{"formula": "Zn in place of one N atom 4.8 Å below the N-terminated ε-TaN(10-11) surface", "xc": "rev-vdW-DF2", "z(Zn) − z(top atoms of clean surface) [Å]": -4.68, "off-center displacement of Zn [Å]": 0.17, "nearest-neighbor Zn–Ta distance [Å]": 2.29, "QTAIM charge of Zn [e]": -0.81, "largest atomic displacement in the host lattice [Å]": 0.31}